Calculated properties

| Formula | System | Theory | Remark | Atom-averaged electrostatic potential of layer 2 minus that of layer 1 (counting from the bottom) [mV] | Number of electrons transferred per unit area from layer 1 to layer 2 above it [×10¹² cm⁻²] | Atom-averaged electrostatic potential of layer 3 minus that of layer 2 (counting from the bottom) [mV] | Number of electrons transferred per unit area from layer 2 to layer 3 above it [×10¹² cm⁻²] | Atom-averaged electrostatic potential of layer 4 minus that of layer 3 (counting from the bottom) [mV] | Number of electrons transferred per unit area from layer 3 to layer 4 above it [×10¹² cm⁻²] |
|---|---|---|---|---|---|---|---|---|---|
| 6-layer stack of BN in Ab Bc Ca Bc Ab Bc stacking | stacking written from the bottom layer up, anion sites capitalized | r²SCAN+rVV10 | not checked against measurements | 143.4 | -3.27 | 122.5 | -3.25 | -121.1 | 3.26 |